## CuC4NH3I in P-1, Ag substituting for Cu, 1 in 4
r²SCAN+D3(BJ) results
substitution energy: 0.10 eV

## (100)-oriented tetragonal LaMnRuP2 surface in I-4m2, tetragonal, t_film = 6.0 Å
r2SCAN results
density of states within about 0.2 eV of the Fermi level: 0.543 states/eV per atom
spin polarisation near the Fermi level: -15.13 %
largest spin moment on one atom: 3.156 μB

## Fe2CoSn in F-43m, Pb substituting for Sn, 1 in 8
r2SCAN results
substitution energy: 1.27 eV

## orthorhombic GdSI in Pmmn, orthorhombic, 2D form, number of layers: 2
HSE06+D3(BJ) results
remark: doubtful
mean electron mass: 0.55 electron masses

## orthorhombic Sr2Au2Sb in Immm, orthorhombic
PBEsol results
bulk modulus: 55 GPa

## monoclinic Co3AlSi5 in C2/c, monoclinic
r2SCAN results
shortest distance between two atoms: 2.282 Å

## trigonal HgZn3Se4 in P3m1, trigonal, Li_{Hg} defect, sublattice concentration 1/4
r2SCAN results
lattice constant a: 4.033 Å
lattice constant c: 13.52 Å
mean distance from the doped site to its 4 nearest neighbours: 2.474 Å
change in volume per atom: -2.137 %

## orthorhombic Mo2IrRh in Pmm2, orthorhombic, V_{Rh}^{0} defect, supercell size: 32 atoms
LDA results
density of states within about 0.4 eV of the Fermi level: 0.811 states/eV per atom

## cubic Ag4TeO4S in P213, cubic, C_{S} defect, sublattice concentration 1/4
PBEsol results
remark: doubtful
substitution energy: 3.52 eV

## CdZn3S4 in Pmn21, (100) surface, 9.6 Å film
r2SCAN results
mean distance to the nearest neighbour: 2.319 Å
distance between the film's outermost nuclei: 8.303 Å
shortest distance between two atoms: 2.249 Å

## In2Te5(I) in Cc, Sn substituting for Te (site 1 of 5), 5% Sn
r²SCAN+D3(BJ) results
mean distance from the doped site to its 3 nearest neighbours: 2.903 Å
change in volume per atom: -0.177 %

## Y3BiO7 in P-1, Hf substituting for Bi (site 2 of 2), 1 in 4
PBEsol results
net spin moment of the cell: 1 μB
largest spin moment on one atom: 0.137 μB

## (100)-oriented monoclinic W7Mo5 surface in C2/m, monoclinic, t_film = 13.3 Å
HSE12s results
calculated band gap: 0.00 eV

## GaAl3Sb4 in Pmm2, neutral Al vacancy (site 1 of 2), 32-atom cell, from the pure elements
MACE-MPA-0 (machine-learned potential) results
defect formation energy: 1.54 eV

## YRh2Bi2 in Pmmn, neutral Bi interstitial, 30-atom cell, from the pure elements
r2SCAN results
defect formation energy: 2.17 eV

## tetragonal Zr4CuAs in P4/mcc, tetragonal
r²SCAN+SOC results
remark: doubtful: it includes the strain energy of another functional's geometry
energy of formation: -0.56 eV per atom

## (110)-oriented tetragonal CrMnAl2 surface in P4mm, tetragonal, t_film = 4.1 Å
r²SCAN+rVV10 results
remark: doubtful
work function: 4.40 eV

## (110)-oriented cubic FeCoAl2 surface in Fm-3m, cubic, t_film = 10.0 Å
PBEsol results
surface energy: 2.54 J/m²

## (001)-oriented orthorhombic K2TlCl3 surface in Immm, orthorhombic, t_film = 20.0 Å
HISS results
calculated smallest direct gap: 5.132 eV

## (101)-oriented tetragonal magnesium indium selenide surface in I-42m, tetragonal, t_film = 5.2 Å
HSE06 results
ionization potential: 6.82 eV

## Na2LiBa3SbBi2 in Amm2
r2SCAN results
shear modulus (Hill average): 17.86 GPa
Young's modulus (Hill average): 43.87 GPa
highest zone-centre vibration of the computed cell: 226.1 cm⁻¹
energy of mixing from Na3Ba3SbBi2 and Li3Ba3SbBi2 in the P-62m structure: -1.006 meV/atom
Poisson's ratio (Hill average): 0.229
longitudinal speed of sound in a polycrystal: 3.131 km/s

## orthorhombic WMo3S2Te6 in Imm2, orthorhombic, V_{Te}^{0} defect (next to 3 Mo), supercell size: 24 atoms
r²SCAN+rVV10 results
remark: doubtful: the moment doesn't fit the electron count, so bands are partly filled on this k-mesh
net spin moment of the cell: 2.125 μB
largest spin moment on one atom: 0.670 μB

## (101)-oriented tetragonal VW surface in P4/nmm, tetragonal, t_film = 8.2 Å
r²SCAN+SOC results
density of states within about 0.2 eV of the Fermi level: 0.757 states/eV per atom

## NbPdCu4 in F-43m, neutral Pd vacancy, 24-atom cell, from the pure elements
OFR2 results
remark: doubtful: it includes the strain energy of another functional's geometry
defect formation energy: 3.07 eV

## rhombohedral Na2CaSnBr6 in R3, rhombohedral, Hg_{Na} defect (site 2 of 2), sublattice concentration 1/6
revM06 results
calculated gap between filled and empty levels: 2.553 eV
net spin moment of the cell: 1 μB
largest spin moment on one atom: 0.458 μB

## orthorhombic HRhS2 in Pmn21, orthorhombic
LDA results
mean electron mass: 0.28 electron masses

## Sc3TiN4 in Cmmm, neutral Ti vacancy, 32-atom cell
PBEsol results
density of states within about 0.4 eV of the Fermi level: 0.051 states/eV per atom

## rhombohedral YRuCo2Ga4 in R-3m, rhombohedral, Sn_{Ga} defect (13-fold site), sublattice concentration 1/16
PBEsol results
substitution energy: 0.73 eV

## monoclinic Hf3Zr2S9Te in Cm, monoclinic, 2D form, thickness 1 layer
r²SCAN+rVV10 results
remark: doubtful: it includes the strain energy of another functional's geometry
energy of formation: -1.72 eV per atom

## (010)-oriented monoclinic Bi2AsS2 surface in C2/m, monoclinic, t_film = 6.1 Å
HISS results
calculated band gap: 1.16 eV

## orthorhombic VMnIrNi in Pmmm, orthorhombic, v_{Ni}^{0} defect, supercell size: 32 atoms
r2SCAN results
remark: doubtful
density of states within about 0.4 eV of the Fermi level: 0.766 states/eV per atom
spin polarisation near the Fermi level: -39.58 %
net spin moment of the cell: 19.5 μB
largest spin moment on one atom: 3.468 μB

## monoclinic Cd8S3Se3Te2 in Pm, monoclinic
vdW-DF2 results
calculated gap between filled and empty levels: 0.199 eV